DFT results

r2SCAN meta-GGA predicts that stillwellite-type SrBPO5 has a zz component of the Sr electric-field-gradient tensor in its principal axis system of -8.37 ×10²¹ V/m², a η_Q(Sr) of 0.24, a size of the Sr NMR quadrupolar coupling C_Q of 61.8 MHz, a highest NQR transition frequency for Sr of 10.2 MHz, a zz component of the B electric-field-gradient tensor in its principal axis system of -0.87 ×10²¹ V/m² and a η_Q(B) of 0.91. r2SCAN meta-GGA gives tetragonal Cu1 In2 La1 in I4/mmm a zz component of the La electric-field-gradient tensor in its principal axis system of 2.48 ×10²¹ V/m², a η_Q(La) of 0.00, a size of the La NMR quadrupolar coupling C_Q of 12.3 MHz, a highest NQR transition frequency for La of 2.64 MHz, a zz component of the Cu electric-field-gradient tensor in its principal axis system of 0.54 ×10²¹ V/m² and a η_Q(Cu) of 0.00.